[r²SCAN with the coupling to phonons] hexagonal B2 Mg6 N1 [P-6m2], spin-orbit: if heavy: r2SCAN electronic specific heat coefficient γ, including any spin-orbit correction = 9.32 mJ/(mol K²)
[r²SCAN with the coupling to phonons] tetragonal Al8 Ge1 Ni1 [P4/mmm], spin-orbit: if heavy: r2SCAN electronic specific heat coefficient γ, including any spin-orbit correction = 11.96 mJ/(mol K²)
[r²SCAN with the coupling to phonons] tetragonal N2 Ti1 Zr1 [I41/amd], spin-orbit: if heavy: r2SCAN electronic specific heat coefficient γ, including any spin-orbit correction = 7.74 mJ/(mol K²)
[r²SCAN with the coupling to phonons] orthorhombic Ge1 Si3 Ti2 [C2221]: r2SCAN electronic specific heat coefficient γ, including any spin-orbit correction = 6.88 mJ/(mol K²)
[r²SCAN with the coupling to phonons] Zr8N9 [P-31m], spin-orbit: if heavy: r2SCAN electronic specific heat coefficient γ, including any spin-orbit correction = 16.31 mJ/(mol K²)
[r²SCAN with the coupling to phonons] hexagonal Nb2 Zr1 [P63/mmc]: r2SCAN electronic specific heat coefficient γ, including any spin-orbit correction = 18.45 mJ/(mol K²)
[r²SCAN with the coupling to phonons] orthorhombic B6 Ni2 Y3 [Immm], spin-orbit: if heavy: r2SCAN electronic specific heat coefficient γ, including any spin-orbit correction = 12.47 mJ/(mol K²)
[r²SCAN with the coupling to phonons] orthorhombic H3 Nb2 [Fdd2], spin-orbit: if heavy: r2SCAN electronic specific heat coefficient γ, including any spin-orbit correction = 8.93 mJ/(mol K²)
[r²SCAN with the coupling to phonons] tetragonal Cu1 P2 Si1 [I-42d], spin-orbit: if heavy: r2SCAN electronic specific heat coefficient γ, including any spin-orbit correction = 10.44 mJ/(mol K²)
[r²SCAN with the coupling to phonons] monoclinic Ga2 Mo3 Nb2 Ti1 [C2], spin-orbit: if heavy: r2SCAN electronic specific heat coefficient γ, including any spin-orbit correction = 43.97 mJ/(mol K²)
[r²SCAN with the coupling to phonons] monoclinic Nb2 Ti1 [P21/m], spin-orbit: if heavy: r2SCAN electronic specific heat coefficient γ, including any spin-orbit correction = 19.14 mJ/(mol K²)
[Eliashberg theory (on r²SCAN's linear response, with PBEsol's spin-orbit correction)] ScHfN2 [R-3m]: r2SCAN electronic specific heat coefficient γ, including any spin-orbit correction = 2.95 mJ/(mol K²), anisotropic Migdal–Eliashberg critical temperature T_c (r²SCAN, SOC-corrected where applicable) = 1.5 K, electron-phonon mass enhancement parameter λ = 0.44, superconducting critical temperature T_c (isotropic Migdal–Eliashberg, r2SCAN, with any spin–orbit coupling correction) = 1.3 K, clean-limit λ_L (r2SCAN, SOC-corrected where applicable) = 35 nm, coherence length ξ of the defect-free superconductor from r2SCAN, with any correction for spin-orbit interaction = 689 nm